| compound | system | method | remark | result |
|---|---|---|---|---|
| clean Ru(0001) | reaction Et* → CH2=CH2* + H* (ligand's decomposition on a metal; following C2H6 → Et* + H), 1.01 nm² surface cell | r²SCAN+rVV10 | - | Ea 0.20 eV; reverse activation energy 0.48 eV |
| α-cristobalite SiO2(101) with 4.9 single silanols per nm² | reaction O-H* + Ir(EtCp)(cod) → O-Ir(cod)* + EtCpH (first ligand exchange; cod = 1,5-cyclooctadiene), 1.63 nm² cell | RPBE//r²SCAN+rVV10 | r2SCAN+rVV10 missed its lab check on barriers; the saddle may be that of another motion | surface reaction barrier from the adsorbed reactant, E_act 1.25 eV; relative energy of the transition state (zero = separated reactants) 1.63 eV; reverse activation energy from the adsorbed products 0.15 eV; overall reaction barrier, maximum energy rise from any state to a subsequent state, including product desorption 2.04 eV |
| Si(100)-(2×1), with one Cl on each dimer atom | reaction Cl* + Ge2H6 → H* + GeH2(GeH3)Cl, 1.18 nm² cell | rev-vdW-DF2//r²SCAN+rVV10 | r2SCAN+rVV10 missed its lab check on barriers | ETS − EIS, with the adsorbed state as initial state (IS) 1.42 eV; ΔETS (vs. separated reactants) 1.19 eV |
| Si0.5Ge0.5(100)-(2×1), with one H on each dimer atom | reaction Si-H* + SiH4 → Si-SiH3* + H2, 1.22 nm² cell | HSE06-D3(BJ)//r²SCAN+rVV10 | r2SCAN+rVV10 missed its lab check on barriers; one random arrangement of the alloy; other bonds change too | ETS − EIS, with the adsorbed state as initial state (IS) 2.25 eV; ΔETS (vs. separated reactants) 1.94 eV |